First-principles data

vanadia (Fdd2, orthorhombic)
functional: r2SCAN shifted to the HSE06 gap
real part of the refractive index for E ∥ a at 589 nm: 1.90
b-axis refractive index at 589 nm: 1.87
RI at 589 nm (along c): 1.89
measured: V2O5 (Pmmn): refractive index 2.42

NaLiZnH4 (Cmcm)
functional: r2SCAN shifted to the HSE06 gap
real part of the refractive index for E ∥ a at 589 nm: 1.84
b-axis refractive index at 589 nm: 1.84
RI at 589 nm (along c): 1.82

C₁₄H₁₄ClNO₄ (P1̄, triclinic)
functional: r2SCAN+rVV10 shifted to the HSE06 gap
refractive index at 589 nm in a direction 25° from the a axis: 1.56
index of refraction at 589 nm for light polarized almost perpendicular to the ac-plane: 1.95
refractive index n for 589 nm light polarised at 41° to the c axis: 2.23

Ca₃As₂P (P6̄2m, hexagonal)
functional: r2SCAN+rVV10 shifted to the HSE06 gap
refractive index for 589 nm light polarised normal to the c axis: 2.86
RI at 589 nm (along c): 4.94

Ba₂Ca₂Bi₃ (C2/m, monoclinic)
functional: r2SCAN+rVV10 shifted to the HSE06 gap
b-axis refractive index at 589 nm: 3.70
refractive index n for 589 nm light polarised at 58° to the c axis: 3.86
refractive index at 589 nm in a direction 20° from the a axis: 3.97

Tl3Cu2O4 (C2/c)
functional: r2SCAN shifted to the HSE06 gap
refractive index at 589 nm in a direction 29° from the a axis: 2.75
b-axis refractive index at 589 nm: 2.96
refractive index n for 589 nm light polarised at 10° to the c axis: 3.45

KLiFeCl4 (P21)
functional: r2SCAN+U+rVV10 shifted to the HSE06 gap
b-axis refractive index at 589 nm: 1.75
refractive index n for 589 nm light polarised at 10° to the c axis: 1.75
n (λ = 589 nm, E nearly ⊥ bc): 1.78

Sb6O7(SO4)2 (Ccc2)
functional: r2SCAN shifted to the HSE06 gap
real part of the refractive index for E ∥ a at 589 nm: 2.03
b-axis refractive index at 589 nm: 2.09
RI at 589 nm (along c): 2.07

C₂₂H₁₈CdN₈O₈ (P1̄, triclinic)
functional: r2SCAN+rVV10 shifted to the HSE06 gap
refractive index at 589 nm in a direction 31° from the a axis: 1.61
index of refraction at 44° to the b-axis for a wavelength of 589 nm: 1.96
index of refraction at 47° to the b-axis for a wavelength of 589 nm: 2.07

ZnPdF6 (R-3)
functional: r2SCAN shifted to the HSE06 gap
refractive index for 589 nm light polarised normal to the c axis: 1.90
RI at 589 nm (along c): 1.94

H₂BOF₃ (P2₁/c, monoclinic)
functional: r2SCAN+rVV10 shifted to the HSE06 gap
refractive index n for 589 nm light polarised at 14° to the c axis: 1.35
b-axis refractive index at 589 nm: 1.37
refractive index at 589 nm in a direction 41° from the a axis: 1.38

CCdTS (Pmn2₁, orthorhombic)
functional: r2SCAN shifted to the HSE06 gap
real part of the refractive index for E ∥ a at 589 nm: 2.78
b-axis refractive index at 589 nm: 2.98
RI at 589 nm (along c): 2.99

LiFeV(P₂O₇)₂ (P1, triclinic)
functional: r2SCAN+U shifted to the HSE06 gap
index of refraction at 50° to the b-axis for a wavelength of 589 nm: 1.73
refractive index n for 589 nm light polarised at 28° to the c axis: 1.80
refractive index at 589 nm in a direction 34° from the a axis: 1.84

BiMgO₂F (P4mm, tetragonal)
functional: r2SCAN shifted to the HSE06 gap + spin-orbit coupling
refractive index for 589 nm light polarised normal to the c axis: 2.09
RI at 589 nm (along c): 1.91

K₃NdSi₂O₇ (P6₃/mcm, hexagonal)
functional: r2SCAN shifted to the HSE06 gap
refractive index for 589 nm light polarised normal to the c axis: 1.62
RI at 589 nm (along c): 1.63

Tl2Re3S6 (C2/c)
functional: r2SCAN shifted to the HSE06 gap
b-axis refractive index at 589 nm: 3.72
refractive index at 589 nm in a direction 11° from the a axis: 3.74
refractive index n for 589 nm light polarised at 11° to the c axis: 3.82